{"formula": "Y5C3P", "sg": "P21/m", "xc": "r²SCAN", "largest site-resolved magnetic moment [μ_B]": 0.15, "Js [T]": 0.10, "magnitude of the spin polarization at the Fermi level [%]": 54}
{"formula": "Y6CrGe", "sg": "P21/m, monoclinic", "xc": "r²SCAN", "largest site-resolved magnetic moment [μ_B]": 3.92, "Js [T]": 0.00, "magnitude of the spin polarization at the Fermi level [%]": 0.00, "energy advantage of parallel spin alignment over the best alternative arrangement [meV per magnetic atom]": -14.5}
{"formula": "TiFeIr2", "sg": "Fm-3m, cubic", "xc": "r²SCAN", "largest site-resolved magnetic moment [μ_B]": 3.35, "Js [T]": 0.88, "magnitude of the spin polarization at the Fermi level [%]": 58}
{"formula": "Li4FeRh5O11", "sg": "P63/mmc, hexagonal", "xc": "r2SCAN+U", "remark": "the magnetic order is undecided", "largest site-resolved magnetic moment [μ_B]": 3.59, "Js [T]": 0.00}
{"formula": "Ca5CAs2", "sg": "P212121, orthorhombic", "xc": "r²SCAN", "largest site-resolved magnetic moment [μ_B]": 0.49, "Js [T]": 0.00, "energy advantage of parallel spin alignment over the best alternative arrangement [meV per magnetic atom]": -11}
{"formula": "Ni6ZnSn", "sg": "P-6m2, hexagonal", "xc": "r²SCAN", "remark": "the magnetic order is undecided", "largest site-resolved magnetic moment [μ_B]": 0.42, "Js [T]": 0.00, "magnitude of the spin polarization at the Fermi level [%]": 0.00, "energy advantage of parallel spin alignment over the best alternative arrangement [meV per magnetic atom]": -3}
{"formula": "Al2TaO5", "sg": "P-1, triclinic", "xc": "r²SCAN", "largest site-resolved magnetic moment [μ_B]": 0.17, "Js [T]": 0.02, "energy advantage of parallel spin alignment over the best alternative arrangement [meV per magnetic atom]": 16}
{"formula": "NiFe2O4", "sg": "P4122", "xc": "r2SCAN+U", "largest site-resolved magnetic moment [μ_B]": 3.94, "Js [T]": 0.32, "energy advantage of parallel spin alignment over the best alternative arrangement [meV per magnetic atom]": -208, "measured": "NiFe2O4 (Fd-3m): ordered moment 4.73 μB (for Fe, octahedral site, neutron diffraction); NiFe2O4 (spinel, Fd-3m): saturation magnetisation 0.339 T (290 K)"}
{"formula": "YGeRuO6", "sg": "P-31c, trigonal", "xc": "r²SCAN", "largest site-resolved magnetic moment [μ_B]": 1.56, "Js [T]": 0.00, "energy advantage of parallel spin alignment over the best alternative arrangement [meV per magnetic atom]": -31}
{"formula": "Cu2Ga2O5", "sg": "P-1, triclinic", "xc": "r²SCAN", "largest site-resolved magnetic moment [μ_B]": 0.60, "Js [T]": 0.00, "energy advantage of parallel spin alignment over the best alternative arrangement [meV per magnetic atom]": -66}
{"formula": "Bi2Ni2S5", "sg": "C2/m", "xc": "r2SCAN+rVV10", "largest site-resolved magnetic moment [μ_B]": 1.32, "Js [T]": 0.00}
{"formula": "NiSnSb2S6", "sg": "Pmn21, orthorhombic", "xc": "r2SCAN+rVV10", "largest site-resolved magnetic moment [μ_B]": 1.39, "Js [T]": 0.00, "energy advantage of parallel spin alignment over the best alternative arrangement [meV per magnetic atom]": -1}